a free-standing (100) film of 8 cation layers cut from tetragonal (P42/nmc) Hf0.5Zr0.5O2, indexed on a 3.6 × 3.6 × 5.2 Å cell, Hf and Zr in alternate planes, with 5 H2O taken up on each face per 37 Å² cell; r2SCAN on r2SCAN+rVV10 geometries (remark: not checked against measurements; it may have no barrier to the lower form; some molecules are loosely bound and turn easily; sensitive to the arrangement of H; only metastable); unsigned vacuum potential jump ΔV<sub>vac</sub> between opposite faces 0.02 eV